{"compound": "Hg3GaF6", "space_group": "R-3m", "method": "r2SCAN+rVV10", "electron density-of-states effective mass [m_0]": 0.65, "valence-band DOS effective mass [m_0]": 5.58, "smallest splitting between the lowest and next conduction bands near the conduction band minimum [eV]": 0.36, "lightest principal electron mass [m_0]": 0.35, "m*_e along the heaviest axis [m_0]": 0.91, "energy of the lowest opposite-spin conduction state above the conduction band minimum [eV]": 0.00}
{"compound": "SrMg2As2", "space_group": "P-3m1, #164", "method": "r2SCAN, without spin-orbit coupling, at 300 K", "electron density-of-states effective mass [m_0]": 1.41, "valence-band DOS effective mass [m_0]": 1.55}
{"compound": "Sr2Mn2OF6", "space_group": "Fd-3m", "method": "r2SCAN+rVV10", "electron density-of-states effective mass [m_0]": 0.55, "valence-band DOS effective mass [m_0]": 7.09, "smallest splitting between the lowest and next conduction bands near the conduction band minimum [eV]": 0.75, "lightest principal electron mass [m_0]": 0.56, "m*_e along the heaviest axis [m_0]": 0.56, "energy of the lowest opposite-spin conduction state above the conduction band minimum [eV]": 0.00}
{"compound": "YSnF7", "space_group": "P2_1, #4", "method": "r2SCAN+rVV10", "electron density-of-states effective mass [m_0]": 0.80, "valence-band DOS effective mass [m_0]": 16.01, "smallest splitting between the lowest and next conduction bands near the conduction band minimum [eV]": 0.85, "lightest principal electron mass [m_0]": 0.78, "m*_e along the heaviest axis [m_0]": 0.90, "energy of the lowest opposite-spin conduction state above the conduction band minimum [eV]": 0.00}
{"compound": "Pr4PdO7", "space_group": "C2/m, #12", "method": "r2SCAN+rVV10", "electron density-of-states effective mass [m_0]": 1.55, "valence-band DOS effective mass [m_0]": 5.99, "smallest splitting between the lowest and next conduction bands near the conduction band minimum [eV]": 3.42, "lightest principal electron mass [m_0]": 0.20, "m*_e along the heaviest axis [m_0]": 19.13, "energy of the lowest opposite-spin conduction state above the conduction band minimum [eV]": 0.00}
{"compound": "LiSi2N3", "space_group": "Cmc21", "method": "a calculation of effective masses (r2SCAN on HSE06's structure, without spin-orbit coupling)", "electron density-of-states effective mass [m_0]": 0.99, "valence-band DOS effective mass [m_0]": 5.82, "average hole effective mass [m_0]": 1.97, "smallest splitting between the lowest and next conduction bands near the conduction band minimum [eV]": 0.12, "lightest principal electron mass [m_0]": 0.42, "m*_e along the heaviest axis [m_0]": 1.70}